C3Ta5Zr (P3m1)
functional: MACE-MPA-0 (machine-learned potential)
remark: without LO-TO splitting
highest zone-center phonon: 560 cm⁻¹